Calculated properties

According to r2SCAN+rVV10, MgGaS2Cl (P321) has a mass density of 2.95 g/cm³, a signed distance to the hull of all other phases (positive above) of 18 meV per atom and an E$_{coh}$ of 3.88 eV atom⁻¹.
According to HSE06, double perovskite Ba2YSbO6 (Fm-3m) has a calculated E$_{gap}$ of 5.7 eV.
At the HSE06 level, WN$_{2}$ (P6$_{3}$/mmc) shows an E$_{form}$ of -0.3 eV atom⁻¹.
According to r2SCAN+rVV10, Mg3Sn3Sb2I12 (P3m1) has a mass density of 4.93 g/cm³, a signed distance to the hull of all other phases (positive above) of 24 meV per atom and an E$_{coh}$ of 2.70 eV atom⁻¹.
According to PBEsol, LaPdPt$_{2}$ (R$\bar{3}$m) has a G-modulus of 56 GPa and an elastic modulus of 151 GPa.
According to r2SCAN, PbAs$_{2}$O$_{6}$ (P$\bar{3}$1m) has a cell volume per atom of 13 Å³/atom.
According to r2SCAN, CuMnSe$_{2}$ (I$\bar{4}$2d) has an E$_{form}$ of -0.6 eV atom⁻¹.
At the optB86b-vdW level, LiNbF6 (R-3) shows a cell volume per atom of 12 Å³/atom.
At the r2SCAN+rVV10 level, AgGa$_{15}$O$_{16}$F$_{16}$ (P2) shows a signed distance to the hull of all other phases (positive above) of 37 meV per atom.
According to r2SCAN, TiFeNi4Al2 (P4/mmm) has a largest atomic magnetic moment of 3.10 Bohr magnetons, a magnetization of 0.00 T, an absolute DOS spin polarization at E$_{F}$ of 0.00 % and an E(lowest non-FM order) − E(FM) of -51 meV per magnetic atom.
At the r2SCAN+rVV10 level, the (0001) facet of ordered Na$_{0.75}$Li$_{0.25}$BeSb (P$\bar{3}$m1) shows an E$_{vac}$ − E$_{VBM}$ of 3.6 eV.
According to G₀W₀@r2SCAN, ordered CdSe$_{0.2}$S$_{0.8}$ (I4/m) (start: r²SCAN) has a lowest direct E$_{g}$^QP (G0W0 from r2SCAN) of 1.34 eV and an E$_{g}$,dir − E$_{g}$ (G0W0 on r2SCAN) of 0.30 eV.
According to r2SCANh, RaCa$_{7}$W$_{8}$O$_{32}$ (P1) has a cell volume per atom of 14 Å³/atom.
At the r2SCAN level, Ce$_{3}$O (P4/nmm) shows a mass density of 8.33 g/cm³, a signed distance to the hull of all other phases (positive above) of 73 meV per atom, an E$_{coh}$ of 5.16 eV atom⁻¹ and a N(E$_{F}$) of 1.66 per eV per atom.
At the r2SCAN+U level, TiV$_{2}$MoO$_{10}$ (P2$_{1}$) shows an E$_{form}$ of -2.4 eV atom⁻¹.
At the r2SCAN level, La$_{2}$Sn$_{2}$O$_{7}$ pyrochlore shows a mass density of 6.75 g/cm³, a signed distance to the hull of all other phases (positive above) of -120 meV per atom and an E$_{coh}$ of 5.93 eV atom⁻¹.
According to r2SCAN, the (100) facet of FeGa$_{5}$ (I4/mcm) has a workfunction of 4.2 eV.
According to r2SCAN, the (010) facet of SrTi$_{3}$O$_{7}$ (Cm) has an E$_{surf}$ of 1.0 J/m².
At the r2SCAN level, BaPd$_{2}$Hg$_{2}$ (I4/mmm) shows an E$_{form}$ of -0.5 eV atom⁻¹.
According to the study of doping limits (r2SCAN, against HSE06's band edges), Li2MgNb4O8 (P2/m) has a lowest Fermi level attainable by p-type doping, referenced to the VBM of 0.11 eV and an E$_{C}$ − E$_{F}$ at the n-type doping limit of 1.42 eV.
According to r2SCAN+rVV10, ThNi3 (Pmma) has a cell volume per atom of 15 Å³/atom.
According to r2SCAN, Hf$_{3}$Ge$_{2}$SiO$_{12}$ (C2/c) has a magnetic moment of 0.0 μB per atom.
According to r2SCAN, Ca3AgSi3 (C2/m) has a G-modulus of 43 GPa and an elastic modulus of 103 GPa.
At the r2SCAN level, zircon-type ScVO$_{4}$ shows a self-trapping energy of the electron polaron of 0.17 eV and a self-trapped electron level depth of 1.05 eV.